Computed values

We ran r2SCAN+rVV10 on hexagonal AuBaH in P-6m2 and found that its mass density is 7.34 g/cm3, its formation energy ΔE_cp relative to the most competing phases is 229 meV atom⁻¹ and its cohesive energy (E_coh) is 3.26 eV/atom. When rhombohedral ThLaSb2 in R-3m is calculated with r2SCAN+rVV10, the mass density is 7.67 g/cm3, the formation energy ΔE_cp relative to the most competing phases is -3 meV atom⁻¹, the cohesive energy (E_coh) is 5.37 eV/atom and the density of states at the Fermi level is 0.47 per eV per atom. When orthorhombic Pb17Hg24Se11 in Amm2 is calculated with r2SCAN, the mass density is 10.39 g/cm3, the formation energy ΔE_cp relative to the most competing phases is 23 meV atom⁻¹, the cohesive energy (E_coh) is 1.93 eV/atom and the density of states at the Fermi level is 0.28 per eV per atom. We ran r2SCAN on cubic In2AgLi in F-43m and found that its mass density is 7.05 g/cm3, its cohesive energy (E_coh) is 2.46 eV/atom and its density of states at the Fermi level is 0.25 per eV per atom. We ran r2SCAN+rVV10 on Hf2CSb2 in P-3m1 and found that its mass density is 9.79 g/cm3, its formation energy ΔE_cp relative to the most competing phases is 59 meV atom⁻¹, its cohesive energy (E_coh) is 6.02 eV/atom and its density of states at the Fermi level is 0.26 per eV per atom. We ran r2SCAN on CsSnCl3 in Pna21 and found that its mass density is 3.38 g/cm3 and its cohesive energy (E_coh) is 3.20 eV/atom. Experimentally, CsSnCl3 (monoclinic, P21/c) has a density of 3.46 g/cm³ (single crystal, X-ray density). When orthorhombic Au5Mg4LiGe5 in Imm2 is calculated with r2SCAN, the mass density is 8.25 g/cm3, the formation energy ΔE_cp relative to the most competing phases is 59 meV atom⁻¹, the cohesive energy (E_coh) is 3.34 eV/atom and the density of states at the Fermi level is 0.35 per eV per atom. When cubic InBF4 (indium(I) tetrafluoroborate) in P-43m is calculated with r2SCAN+rVV10, the mass density is 3.37 g/cm3, the formation energy ΔE_cp relative to the most competing phases is 57 meV atom⁻¹ and the cohesive energy (E_coh) is 4.76 eV/atom.